DFT results

Q: What does r2SCAN+SOC give for CoAl (P6/mmm)?
A: The density of states within about 0.2 eV of the Fermi energy is 0.772 states/eV per atom, the highest spin magnetic moment among all atomic sites is 1.404 Bohr magnetons and the maximum on-site orbital magnetic moment (absolute value) is 0.058 Bohr magnetons.